{"compound": "bare Ru(0001)", "system": "reaction HfCp(NMe2)3 → Hf(C5H5)(NMe2)2* + NMe2* (HfCp(NMe2)3 = (cyclopentadienyl)tris(dimethylamido)hafnium) at a full inhibitor layer of methanesulfonic acid (bound by MeSO3H → CH3SO3* + ½ H2; 5.7 per nm²), 1.57 nm² cell, gas at 10 Pa", "method": "transition-state theory on r²SCAN+rVV10", "remark": "not checked against measurements; a structure isn't fully relaxed; an inhibitor lifts off the surface, over an unknown barrier; from a constrained structure, not a true saddle; includes a rearrangement of the surface; the final products' energy is unknown; the inhibitors move aside, over an unknown barrier; with estimated vibrations", "log10 of the net rate per site in s⁻¹, ignoring competing reactions (150 °C)": -53.4, "log10 of the net rate per site in s⁻¹, ignoring competing reactions (250 °C)": -44.6, "log10 of the net rate per site in s⁻¹, ignoring competing reactions (350 °C)": -38.5}